DFT results

PBE0-D3(BJ)//ωB97X-D3(BJ) gives the gas-phase dissociative ionization e⁻ + MoO2(OMe) → MoO(OMe)⁺ + O + 2 e⁻ (remark: not checked against measurements) a thermochemical threshold energy at 0 K of 13.83 eV.
B2GP-PLYP-D3(BJ)//ωB97X-D3(BJ) predicts that the gas-phase ion-pair formation e⁻ + ScCl3(OMe2) → ScCl3⁻ + Me2O⁺ + e⁻ (remark: not checked against measurements) has a thermochemical threshold energy at 0 K of 9.63 eV.
r2SCAN-D4//ωB97X-D3(BJ) gives the gas-phase dissociative electron attachment e⁻ + Ge(SiH3)3 → Ge(SiH3)2⁻ + SiH3 (remark: not checked against measurements) a thermochemical threshold energy at 0 K of 0.25 eV.
B2GP-PLYP-D3(BJ)//ωB97X-D3(BJ) gives electron-impact dissociative attachment of BBr2 gas forming BBr and Br⁻ (remark: not checked against measurements) a thermochemical threshold energy at 0 K of -0.37 eV.
B2GP-PLYP-D3(BJ)//ωB97X-D3(BJ) gives the Ru(CO)⁻ + NH3⁺ ion-pair channel of gas-phase Ru(CO)(NH3) under electron impact (remark: not checked against measurements; spin-contaminated) a thermochemical threshold energy at 0 K of 10.26 eV.
r2SCAN-D4//ωB97X-D3(BJ) predicts that the gas-phase dissociative ionization e⁻ + VCl3(NMe2) → VCl2(NMe2) + Cl⁺ + 2 e⁻ (remark: not checked against measurements) has a thermochemical threshold energy at 0 K of 16.84 eV.
CCSD(T)//ωB97X-D3(BJ) gives the gas-phase dissociative electron attachment e⁻ + NiCl2(AsH3) → NiCl(AsH3) + Cl⁻ (remark: not checked against measurements) a thermochemical threshold energy at 0 K of -0.65 eV.
B2GP-PLYP-D3(BJ)//ωB97X-D3(BJ) predicts that the reaction AlF2Cl(g) + e⁻ → AlFCl⁺(g) + F⁻(g) + e⁻ (remark: not checked against measurements) has a thermochemical threshold energy at 0 K of 11.41 eV.
CCSD(T)//ωB97X-D3(BJ) predicts that the gas-phase dissociative electron attachment e⁻ + TaH2F → TaH2⁻ + F (remark: not checked against measurements; a ground state's spin is unsure) has a thermochemical threshold energy at 0 K of 5.85 eV.
B2GP-PLYP-D3(BJ)//ωB97X-D3(BJ) predicts that the gas-phase dissociative ionization e⁻ + SiMe(OMe) → Si(OMe) + CH3⁺ + 2 e⁻ (remark: not checked against measurements) has a thermochemical threshold energy at 0 K of 12.84 eV.
B2GP-PLYP-D3(BJ)//ωB97X-D3(BJ) gives the gas-phase dissociative electron attachment e⁻ + NiCl(OH) → NiCl + OH⁻ (remark: not checked against measurements; spin-contaminated; an electronic state is unsure) a thermochemical threshold energy at 0 K of 2.50 eV.
ωB97M-V//ωB97X-D3(BJ) predicts that the gas-phase ion-pair formation e⁻ + TiMeF2 → TiF2⁺ + CH3⁻ + e⁻ (remark: not checked against measurements) has a thermochemical threshold energy at 0 K of 10.56 eV.